DFT results

| formula | case | method | remark | result |
|---|---|---|---|---|
| hydrogen interstitial in melt-quenched amorphous InGaZnO4 (3 K/ps) | 168-atom model no. 6, EF = E_CBM, chemical potential from ½H2 | r2SCAN meta-GGA | a learned potential made the glass; not checked against measurements; the trap may ionise in a larger cell | formation energy at the most stable site (charge -1, as a hydroxyl beside two trapped electrons) 0.46 eV |
| vacant O site in amorphous Ga–Zn oxide (Ga:Zn = 2:1) | 168-atom model no. 1, EF = E_CBM, chemical potential from ½O2 | HSE06 hybrid DFT | a learned potential made the glass; not checked against measurements | formation energy at the most stable site (charge +2) 3.16 eV; formation energy at the most stable site (charge 0) 2.76 eV |
| oxygen vacancy in 3:1:2 amorphous In-Ga-Zn oxide (In:Ga:Zn cation ratio) | 168-atom model no. 2, EF = E_CBM, chemical potential from ½O2 | DD-PBE0 | a learned potential made the glass; not checked against measurements | formation energy at the most stable site (charge +2) 2.29 eV; formation energy at the most stable site (charge 0) 2.24 eV |
| oxygen vacancy in 3:1:1 amorphous In-Ga-Zn oxide (In:Ga:Zn cation ratio) | 168-atom model no. 8, EF = E_CBM, chemical potential from ½O2 | HSE06 hybrid DFT | a learned potential made the glass; not checked against measurements | formation energy at the most stable site (charge +2) 1.17 eV; formation energy at the most stable site (charge 0) 2.54 eV |
| amorphous indium gallium zinc oxide (In:Ga:Zn = 1:3:6 in atomic ratio) with interstitial hydrogen | 154-atom model no. 7, EF = E_CBM, chemical potential from ½H2 | HSE06 hybrid DFT | a learned potential made the glass; not checked against measurements; includes a lasting rearrangement of the glass | formation energy at the most stable site (charge -1, as a hydroxyl beside two trapped electrons) -0.08 eV |
| oxygen vacancy in 5:1:6 amorphous In-Ga-Zn oxide (In:Ga:Zn cation ratio) | 162-atom model no. 6, EF = E_CBM, chemical potential from ½O2 | HISS | a learned potential made the glass; not checked against measurements | formation energy at the most stable site (charge +2) 3.16 eV; formation energy at the most stable site (charge 0) 2.79 eV |
| vacant O site in amorphous In–Ga oxide (In:Ga = 1:5) | 180-atom model no. 4, EF = E_CBM, chemical potential from ½O2 | HSE06 (relaxed in HSE06) | a learned potential made the glass; not checked against measurements | formation energy at the most stable site (charge 0) 2.63 eV |
| H interstitial in an amorphous Ga-Zn mixed oxide (Ga:Zn = 1:5 by moles of metal) | 150-atom model no. 7, EF = E_CBM, chemical potential from ½H2 | r2SCAN meta-GGA | a learned potential made the glass; not checked against measurements; the trap may ionise in a larger cell; includes a lasting rearrangement of the glass | formation energy at the most stable site (charge -1, as a hydroxyl beside two trapped electrons) 0.14 eV |
| H interstitial in an amorphous In-Ga mixed oxide (In:Ga = 1:2 by moles of metal) | 180-atom model no. 8, EF = E_CBM, chemical potential from ½H2 | HSE06 hybrid DFT | a learned potential made the glass; not checked against measurements | formation energy at the most stable site (charge +1) -1.04 eV; formation energy at the most stable site (charge -1, counting only the hydride at -1) 0.77 eV |
| oxygen vacancy in 1:2:1 amorphous In-Ga-Zn oxide (In:Ga:Zn cation ratio) | 171-atom model no. 3, EF = E_CBM, chemical potential from ½O2 | HISS | a learned potential made the glass; not checked against measurements; corrected for the glass's own relaxation | formation energy at the most stable site (charge +2) 3.53 eV |
| an O vacancy in amorphous In-Ga oxide (In:Ga = 2:1) | 180-atom sample no. 6, Fermi level at the conduction band minimum, against ½O2 | HSE06 hybrid DFT | a learned potential made the glass; not checked against measurements | formation energy at the most stable site (charge 0) 2.33 eV |
| oxygen vacancy in 10:1:1 amorphous In-Ga-Zn oxide (In:Ga:Zn cation ratio) | 177-atom model no. 5, EF = E_CBM, chemical potential from ½O2 | HISS | a learned potential made the glass; not checked against measurements | formation energy at the most stable site (charge +2) 2.34 eV; formation energy at the most stable site (charge 0) 2.35 eV |
| an O vacancy in amorphous In-Ga-Zn oxide (In:Ga:Zn = 2:1:1) | 171-atom sample no. 5, Fermi level at the conduction band minimum, against ½O2 | HSE06 (relaxed in HSE06) | a learned potential made the glass; not checked against measurements | formation energy at the most stable site (charge 0) 1.78 eV |
| H interstitial in an amorphous Ga-Zn mixed oxide (Ga:Zn = 1:2 by moles of metal) | 156-atom model no. 4, EF = E_CBM, chemical potential from ½H2 | HISS | a learned potential made the glass; not checked against measurements | formation energy at the most stable site (charge +1) -0.38 eV; formation energy at the most stable site (charge -1, counting only the hydride at -1) -0.14 eV; formation energy at the most stable site (charge -1, as a hydroxyl beside two trapped electrons) 0.06 eV |
| oxygen vacancy in 4:2:3 amorphous In-Ga-Zn oxide (In:Ga:Zn cation ratio) | 168-atom model no. 5, EF = E_CBM, chemical potential from ½O2 | HSE06 hybrid DFT | a learned potential made the glass; not checked against measurements | formation energy at the most stable site (charge +2) 1.91 eV; formation energy at the most stable site (charge 0) 2.46 eV |
| interstitial H in amorphous In-Ga-Zn oxide (In:Ga:Zn = 2:3:1) | 174-atom sample no. 6, Fermi level at the conduction band minimum, against ½H2 | DD-PBE0 | a learned potential made the glass; not checked against measurements; includes a lasting rearrangement of the glass | formation energy at the most stable site (charge -1, as a hydroxyl beside two trapped electrons) -1.03 eV |
| interstitial H in amorphous In2O3 | 180-atom sample no. 4, Fermi level at the conduction band minimum, against ½H2 | HSE06 (relaxed in HSE06) | a learned potential made the glass; not checked against measurements | formation energy at the most stable site (charge +1) -1.68 eV; formation energy at the most stable site (charge -1, counting only the hydride at -1) 0.60 eV |
| oxygen vacancy in 5:1:3 amorphous In-Ga-Zn oxide (In:Ga:Zn cation ratio) | 168-atom model no. 5, EF = E_CBM, chemical potential from ½O2 | r2SCAN meta-GGA | a learned potential made the glass; not checked against measurements | formation energy at the most stable site (charge +2) 1.35 eV |
| amorphous indium gallium zinc oxide (In:Ga:Zn = 1:1:2 in atomic ratio) with interstitial hydrogen | 162-atom model no. 8, EF = E_CBM, chemical potential from ½H2 | HISS | a learned potential made the glass; not checked against measurements | formation energy at the most stable site (charge +1) -0.58 eV; formation energy at the most stable site (charge -1, counting only the hydride at -1) 0.06 eV |
| H interstitial in an amorphous Ga-Zn mixed oxide (Ga:Zn = 1:1 by moles of metal) | 162-atom model no. 3, EF = E_CBM, chemical potential from ½H2 | HSE06 hybrid DFT | a learned potential made the glass; not checked against measurements; includes a lasting rearrangement of the glass | formation energy at the most stable site (charge -1, as a hydroxyl beside two trapped electrons) -0.25 eV |
| vacant O site in amorphous In–Zn oxide (In:Zn = 5:1) | 174-atom model no. 5, EF = E_CBM, chemical potential from ½O2 | HISS | a learned potential made the glass; not checked against measurements | formation energy at the most stable site (charge 0) 2.67 eV |